DFT results

When Si2GeC3 (space group Cm, no. 8) is calculated with GFN1-xTB (tight binding) (remark: doubtful: it includes the strain energy of another functional's geometry), the enthalpy of mixing ΔH_mix from the P63mc end members SiC and GeC is -74.75 meV per atom.
When SiGeC2 (space group Cm, no. 8) is calculated with HSE (remark: doubtful: it includes the strain energy of another functional's geometry), the enthalpy of mixing ΔH_mix from the P63mc end members SiC and GeC is 6.971 meV per atom.